Simulation summary

According to SG4, the (11-20) Ca2SF2 surface [#164] (9.7 Å thick film) has a VBM depth below vacuum of 4.5 eV. At the r2SCAN meta-GGA level, Cu3Co2Pt4 [C2/m] shows a theoretical density of 15.01 g cm⁻³, an average distance from each atom to its closest neighbor of 2.607 angstrom, a lattice parameter a of 8.333 angstrom, a lattice constant b of 3.758 angstrom, a cell length c of 8.021 angstrom and a β (conventional cell) of 106.5 °.